r²SCAN+D3(BJ) predicts that monoclinic Sc₂Sb₂Se₃Te₃ (Cm) has a me* of 0.45 m_e.
GGA-PBEsol predicts that V(Bi)× in orthorhombic HfTiBi (Pnma) (supercell size: 24 atoms) has a near-Fermi-level density of states (DOS, window half-width ≈ 0.4 eV) of 0.921 states/eV per atom.